With PBEsol, we obtain for As incorporated on the Se sublattice (next to 4 Zn) in triclinic CdZn$_7$S$_6$Se$_2$ (P1, #1) (1 in 4) a substitution energy E$_{sub}$ of 2.04 eV.
With HSE06, we obtain for the (11$\bar{2}$0) facet of rhombohedral RbEuS$_2$ (R$\bar{3}$m, #166) (8.3 Å film) a calculated VBM–CBM gap of 1.19 eV.
Calculations on a neutral S vacancy (next to 1 Pt and 2 Sn) in a sheet of TaSnPtS6 (27-atom cell) with PBEsol yield a separation of the outermost nuclei along the surface normal of 3.301 angstrom, a mean radial displacement of the defect's first coordination shell (positive outward) of 0.000 angstrom and a maximum host-atom displacement Δr$_{max}$ of 0.678 angstrom.
Calculations on neutral Si on the Ru site (site 1 of 3) in rhombohedral Ta$_2$Ru$_3$Si$_2$ (R3m, #160) (28-atom cell) with HSE06 (remark: doubtful) yield a total magnetic moment per cell of 2 μB.
Calculations on tetragonal Sc$_3$AuAl$_2$ (P4/mmm, #123) with r2SCAN yield a ΔH$_f$ of -0.61 eV/atom.
Calculations on P incorporated on the Te sublattice (site 2 of 2) in trigonal Cd$_5$ZnS$_4$Te$_2$ (P3m1, #156) (1 in 8) with PBEsol (remark: doubtful: the moment doesn't fit the electron count, so bands are partly filled on this k-mesh) yield a total magnetic moment per cell of 0.555 μB and a highest spin magnetic moment among all atomic sites of 0.096 μB.
With r2SCAN, we obtain for neutral Cd on the Te site (site 3 of 6) in monoclinic ordered CdSe$_{0.25}$Te$_{0.75}$ (Pm, #6) (32-atom cell) a mean radial displacement of the defect's first coordination shell (positive outward) of -0.004 angstrom and a maximum host-atom displacement Δr$_{max}$ of 0.270 angstrom.
With PBEsol+SOC, we obtain for Ni substituting for Sc (site 1 of 2) in Y3ScO6 (R-3) (1 in 4) a total magnetic moment per cell of 1.004 μB, a highest spin magnetic moment among all atomic sites of 0.748 μB and a maximum magnitude of the site-projected orbital moment of 0.051 μB.